{"compound": "Zr6TiGeO16", "space_group": "C2, no. 5", "method": "r2SCAN", "lattice parameter a [angstrom]": 11.63, "unit cell dimension b [angstrom]": 5.032, "c [angstrom]": 10.07, "D_calc [g/cm^3]": 5.780, "nearest-neighbor distance averaged over all atoms [angstrom]": 1.962, "cell angle beta (conventional cell) [degrees]": 115.8}
{"compound": "3C-SiC", "space_group": "F-43m", "system": "+1% biaxial strain in the (001) plane", "method": "HSE06@PBE", "calculated band gap [eV]": 2.08, "experiment": "unstrained SiC (β (cubic, 3C), F-43m): band gap = 2.3 eV"}
{"compound": "ordered W0.5Mo0.5", "space_group": "Cmmm, no. 65", "system": "biaxial ε∥ = +3%, (010) plane", "method": "PBE", "minimum optical phonon frequency ω_min at the Γ point (imaginary modes negative) [cm⁻¹]": 110.1}
{"compound": "Au2MgInSn", "space_group": "P-6m2", "method": "PBEsol", "D(E) averaged from about 0.2 eV below to about 0.2 eV above EF [states/eV per atom]": 0.354}